Computed values

PBEsol gives NbVMnH (C2/m) a ΔHf of -0.16 eV per atom.

r²SCAN gives hexagonal Mn4GaAlC2 (P-6m2) a ΔHf of -0.19 eV per atom.

r²SCAN+U predicts that hexagonal LuFeO3 (P6_3cm) has a ΔHf of -2.84 eV per atom.

r²SCANh gives orthorhombic Li4MgMnN4 (Pmmn) a ΔHf of -0.55 eV per atom.